| compound | space group | case | functional | remark | result |
|---|---|---|---|---|---|
| (1 1 1)-oriented antifluorite K2S surface | - | 4.2 Å film | LDA | - | electron affinity 1.51 eV |
| C15 Co2Ta | Fd-3m | Mn_Co center, 1 in 16 | GGA-PBE | - | density of states within about 0.4 eV of the Fermi level 1.405 states/eV per atom; spin polarisation near the Fermi level -11.64 %; largest spin moment on one atom 1.770 μB |
| (1 1 0)-oriented CdTe surface | - | 11.7 Å film | r²SCAN | doubtful: it includes the strain energy of another functional's geometry | surface energy 0.28 J/m² |
| (0 1 0)-oriented CHfN2Zr2 surface | Imm2 | 9.1 Å film | GGA-PBEsol | - | calculated band gap 0.00 eV |